Calculated properties

formula  space group  method  remark  enthalpy of formation [eV per atom]
Ru3Cu4Al3  #6  DFT (PBEsol)  -  -0.2
BaPtSb  #187  DFT (PBE)  -  -0.9
hexagonal BaTiS3  #194  LAK  doubtful: it includes the strain energy of another functional's geometry  -2.0
Ni8GeSi3  #6  DFT (PBE)  -  -0.5
IrCoPd2As2  Pmn21  revPBE  doubtful: it includes the strain energy of another functional's geometry  -0.2
NbMoSn2S5Se3  #8  DFT-LDA  -  -0.6
TiNiSi4  P4/mmm  MACE-MPA-0 (machine-learned potential)  -  -0.3
BaFe2Se3  #62  DFT (PBE)  not the ground state; doubtful: it includes the strain energy of another functional's geometry  -0.8